Simulation summary

* K3Nb(O2)4 (I-42m), (101) surface: r²SCAN surface energy per unit area 0.35 J/m2